(101) surface of α-cristobalite SiO2 with 4.9 Q³ silanols per nm², reaction La-O-H* + LaCp3 → La-O-La(C5H5)2* + CpH (next cycle's ligand exchange; following O-H* + LaCp3 → O-La(C5H5)2* + CpH and then O-La(C5H5)2* + H2O → O-La(C5H5)(OH)* + CpH and then O-La(C5H5)(OH)* + H2O → O-La(OH)2* + CpH; the grafted La is bonded to two O and two OH of the surface), periodic cell with a 1.63 nm² cross section by r2SCAN+rVV10 (remark: this method missed its lab check on barriers; a higher saddle may lie on the way; the reference surface relaxed to a lower form; the starting fragment isn't quite the equation's) → barrier height ΔE‡ referenced to the adsorbed reactant state 0.95 eV, transition-state energy relative to the separated reactants -0.77 eV, reverse barrier from the adsorbed products 0.53 eV
otherwise Cl-covered Si(001)-2×1, reaction P(SiH3)3(g) → P(SiH3)2* + SiH3* (dissociative adsorption) at the two atoms of one dimer (bare Si and bare Si), 2.36 nm² cell by rev-vdW-DF2//r2SCAN+rVV10 (remark: r2SCAN+rVV10 missed its lab check on barriers) → barrier height ΔE‡ referenced to the adsorbed reactant state 0.30 eV, transition-state energy relative to the separated reactants -1.06 eV, activation barrier for the reverse reaction 1.05 eV, overall ΔE‡ (greatest rise from any state to any that follows it) 0.30 eV
Ge(110) surface with each topmost Ge atom bonded to one H atom, etch step (*Ge)(*GeH)2GeH + Br(g) → (*Ge)(*GeH)2Ge• + HBr(g) (Br• taking H), periodic slab with a lateral area of 1.36 nm² by r2SCAN+rVV10 (remark: this method missed its lab check on barriers; a barrierless path may exist; a higher saddle may lie on the way; a lower path may exist; other bonds change too; semilocal DFT tends to lower or remove radicals' barriers; the etchant has already bound at the start; the saddle may be that of another motion) → activation barrier with respect to the path's initial configuration 0.55 eV, overall barrier height (greatest energy of any state above any preceding one, desorption steps included) 0.55 eV
β-phase Si3N4 (0001) surface functionalized with NH2 at 6.0 groups/nm² and NH at 6.0 groups/nm², etch step (*N)2(*NH)Si(OCH3) + HF(g) → (*N)2SiF(OCH3)···*NH2 (HF adding across the Si-N back bond (to *NH)), periodic slab with a lateral area of 1.50 nm² by HSE06-D3(BJ)//r2SCAN+rVV10 with a ωB97M-V cluster correction (remark: r2SCAN+rVV10 missed its lab check on barriers) → ΔE‡ relative to the adsorbed reactants 1.53 eV